First-principles data

| compound | space group | theory | result | lab value |
|---|---|---|---|---|
| Mg15ZnS16 | #111 | DFT-r2SCAN | heat of formation -1.60 eV per atom | - |
| Os4ZnAl6Si | #5 | DFT-r2SCAN | bulk modulus 210 GPa | - |
| Ca23ZrW7PoO48 | #2 | DFT-r2SCAN | volume per atom 13.0 Å³ per atom | - |
| Ba6Ga10Al2O23(O2) | #5 | DFT-r2SCAN | bulk modulus 73 GPa | - |
| V4Mn2CoSi | #166 | DFT-r2SCAN | heat of formation -0.20 eV per atom | - |
| Bi4SnTe7 | P-3m1 | rev-vdW-DF2 | heat of formation -0.24 eV per atom | formation enthalpy = -255.8 kJ/mol (298 K, EMF) |
| Zr3Si2As4 | #129 | DFT-r2SCAN | shear modulus μ 65 GPa; modulus of elasticity in tension 165 GPa | - |
| HfSiO | P4/nmm | DFT-r2SCAN | D_calc 8.41 g/cm^3; energy relative to the most stable decomposition products 258 meV atom⁻¹; cohesive energy of the solid 6.55 eV per atom; DOS at EF 0.44 per eV per atom | - |